Compound	Method	Remark	Result
Zr5Si3(10-10) [P6_3/mcm]/CdTe(110) [F-43m]	r²SCAN+rVV10 with HSE06 band edges	this method failed a lab check: a barrier's change between two metals on one substrate	Schottky barrier to the conduction band 0.15 eV; Schottky barrier to the valence band 1.14 eV
MoSi2 on Si(111), with segregated Hf	r²SCAN with HSE06 band edges	this method failed its lab check	Schottky barrier to the conduction band 0.61 eV; Schottky barrier to the valence band 0.51 eV
Ir(111)/BaF2(110) (fluorite type)	r²SCAN+rVV10 with HSE06 band edges	-	Schottky barrier to the conduction band 4.35 eV
Sr(0001) [P6_3/mmc]/CaUO4(01-12) [R-3m]	r²SCAN+rVV10 with HSE06 band edges	this method failed a lab check: a barrier's change between two metals on one substrate	Schottky barrier to the conduction band 0.54 eV; Schottky barrier to the valence band 3.05 eV